| crystal | system | theory | remark | mean I-P ICOHP for added I bonded to 1 P [eV] | ICOBI bond index of the I–P bonds, averaged over added I with P coordination number 1 |
|---|---|---|---|---|---|
| initially clean InP(110) after adsorption of 1.4 I atoms per nm² | cell area 1.47 nm² | r2SCAN+rVV10 | from a provisional projection | -4.53 | 0.93 |